First-principles data

Calculations on the reaction Hhfac* → hfac* + H* on Al-terminated θ-CuAl2(001) (Hhfac: hexafluoroacetylacetone (enol), hfac: hexafluoroacetylacetonate) with harmonic transition-state theory on optB88-vdW//rev-vdW-DF2 (remark: the same calculation in rev-vdW-DF2 missed its lab check on barriers; the surface itself rearranges) yield a common logarithm of the rate constant of the back reaction in s⁻¹ per site, at 300 °C and unit coverages of -0.7.
Calculations on Si migration by the vacancy mechanism in Nb2N in P-31m (on Nb's site, paired with a vacancy of Nb) with r2SCAN yield a Bader charge on Si at the saddle point of -0.21 e, a m_Si at the TS of 0.0 Bohr magnetons, a relaxation volume ΔV$_{rel}$ at the transition state of -3.8 Å^3, a closest Si-N contact in the saddle-point configuration of 2.08 angstrom and a closest Si-Nb contact in the saddle-point configuration of 2.51 angstrom.
With optB88-vdW//r2SCAN+rVV10, we obtain for tricarbonyl(trimethylenemethane)ruthenium adsorbed on a full inhibitor layer of HCOOH (bound by HCOOH → CHO2* + ½ H2; 7.6 per nm²) on bare Ru(0001) (1.57 nm² cell) (remark: not checked against measurements) a ΔE$_{ads}$ for the molecularly adsorbed state (negative = stable) of -0.69 eV.
Calculations on InGaZnO$_{4}$ (space group R3m) doped with 1.4×10²¹ cm⁻³ W on 11.1% of the Ga sites (host crystal with unmixed Ga and Zn layers at its undoped r2SCAN lattice constants, regularly spaced neutral dopants on sites with mirror symmetry only, without spin-orbit effects) with TASK on r2SCAN geometries (remark: not checked against measurements; another form is close in energy, and other methods may prefer it; one dopant per cell can't show mixed charge states) yield a ratio of free-electron concentration to dopant concentration of 1.